{"formula": "Ni₂Pt₂B", "sg": "P6₃/mmc, #194", "xc": "r²SCAN", "remark": "the magnetic order is undecided", "largest atomic moment [μB]": 0.13, "magnetisation [T]": 0.07, "size of the spin polarisation at Fermi level [%]": 18, "lead of parallel spins over the best other order [meV per magnetic atom]": 1}
{"formula": "Ta₂CuAl₃", "sg": "P6₃/mmc, #194", "xc": "r²SCAN", "mean energy of a set of vacancies [eV]": 2.48}
{"formula": "BeSi₄O₉", "sg": "C2, #5", "case": "face: (0 0 1), atoms: as cut", "xc": "a search for surface states (r2SCAN)", "theoretical gap at the face [eV]": 0.17}
{"formula": "Se₂S₆", "sg": "Fddd, #70", "case": "As dopant on a Se site (As_Se)", "xc": "the study of a defect (r2SCAN+rVV10, along one configuration coordinate)", "room-temperature width of the acceptor's emission band [eV]": 0.23, "defect's Huang-Rhys factor": 6.6}
{"formula": "TaMoBC", "sg": "Cmcm", "case": "(010) surface", "xc": "r²SCAN", "remark": "on (010), C next to Ta, H to C", "energy of CH4's fragments side by side in r2SCAN [eV]": 0.57}
{"formula": "BaTi₁₀Ga₂₆O₅", "sg": "I4/mmm, #139", "xc": "r²SCAN", "net magnetic moment [μB/atom]": 0.0}
{"formula": "Ca12CoMn3Zr16O48", "sg": "P1", "case": "(001) surface, on: cation", "xc": "r²SCAN", "adsorption energy of H2O on a metal or metalloid ion [eV]": -0.82, "adsorption energy of NH3 on a metal or metalloid ion [eV]": -1.04, "adsorption energy of H2O on a metal or metalloid ion less that of NH3 [eV]": 0.21}
{"formula": "Hf3Pb2N2", "sg": "R-3m", "xc": "r²SCAN", "density [g/cm³]": 12.54, "cohesive energy [eV/atom]": 5.95, "states at Fermi level [per eV per atom]": 0.441}
{"formula": "AlTi₁₅O₃₂", "sg": "Cmmm, #65", "xc": "r2SCAN+U", "density [g/cm³]": 4.19, "energy above competing phases [meV/atom]": 29, "states at Fermi level [per eV per atom]": 0.11}
{"formula": "Hg5Cd5Te2S8", "sg": "P21", "xc": "r²SCAN", "electronic permittivity by r2SCAN": 7.89}
{"formula": "MgHfO₃", "sg": "R3̄, #148", "xc": "HSE06", "theoretical band gap [eV]": 6.8}
{"formula": "AuGaTe₂", "sg": "P4̄m2, #115", "xc": "r2SCAN+rVV10", "theoretical band gap [eV]": 0.0}
{"formula": "NbAs", "sg": "I4₁md, #109", "xc": "r²SCAN", "density [g/cm³]": 7.92, "energy above competing phases [meV/atom]": -107, "cohesive energy [eV/atom]": 5.44, "states at Fermi level [per eV per atom]": 0.06, "experiment": "density = 7.93 g/cm³ (tetragonal)"}
{"formula": "Sr₂Sc₂O₅", "sg": "R3̄m, #166", "xc": "r2SCAN+rVV10", "net magnetic moment [μB/atom]": 0.0}
{"formula": "ordered SrSe₀.₇₅S₀.₂₅", "sg": "Pm3̄m, #221", "xc": "r2SCAN+rVV10", "formation energy [eV/atom]": -2.4}
{"formula": "CeThSb₂", "sg": "R3̄m, #166", "xc": "r²SCAN", "density [g/cm³]": 7.70, "energy above competing phases [meV/atom]": -2, "cohesive energy [eV/atom]": 5.03, "states at Fermi level [per eV per atom]": 0.55}